Within DFT-r2SCAN, a substitutional As impurity at the P site (As_P) in InP (indium monophosphide) (neutral charge state) is found to have a distance from As to In (the 4 nearest In) of 2.63 Å and a stretching force constant between As and In (the 4 nearest In) of 5.8 eV/Å².